crystal & symmetry & system & functional & remark & result \\
\hline
hexagonal WSi2 & P6222 & Au substituting for W, 1 in 9 & DFT-PBEsol & - & calculated HOMO-LUMO energy gap ΔEHL 0.000 eV \\
V4MoAl & P4/mmm, no. 123 & neutral C_i defect, supercell of 24 atoms & DFT-PBEsol & doubtful: the average over energy may be far from the value at the Fermi level itself, and can even change the other way & DOS within ~0.4 eV of EF 0.895 states/eV per atom \\
CsH5P2O8 & P-1, no. 2 & neutral V_O defect (site 8 of 8), supercell of 32 atoms & r²SCAN50 & - & calculated widest band gap in the vicinity of the Fermi level 10.97 eV; calculated HOMO-LUMO energy gap ΔEHL 10.97 eV \\
BiAs3Se6 & P21/m, no. 11 & - & PET-MAD-S 1.6 (machine-learned potential) & - & cell volume per atom 27.4 Å³/atom \\
Cu9ZnGa2 & P4/mmm & neutral Cu vacancy (site 4 of 4), 48-atom cell & DFT-r2SCAN & - & average outward displacement of the defect's nearest neighbors -0.028 Å; largest displacement of a host atom 0.067 Å \\
YRh2Zn2 & P4/mbm & (100) surface, 7.2 Å film & DFT-r2SCAN & doubtful & workfunction 4.26 eV \\
CsRb3C4O4 & Amm2, no. 38 & - & DFT-r2SCAN & - & electron band mass 0.60 m0 \\
URhGa & P-62m, no. 189 & Pb_Ga defect, with 11.1% lead & PBEsol+SOC & - & DOS within ~0.4 eV of EF 1.709 states/eV per atom; total spin moment ms of the cell 12.42 μB; maximum local spin moment 1.436 μB; largest single-atom μ_orb (magnitude) 1.517 μB \\